When brookite TiO2 (No. 61) (-2% [001] uniaxial strain) is calculated with GFN1-xTB (tight binding), the theoretical smallest direct gap is 2.097 eV. As measured, unstrained TiO2 (brookite, Pbca) has a band gap of 3.2 eV (direct).
We ran rVV10 on GeSi2C2 (R3m) and found that its lattice constant a is 3.089 Å, its lattice constant c is 49.62 Å, its density is 3.713 g/cm³ and its mean distance to the nearest neighbour is 1.913 Å.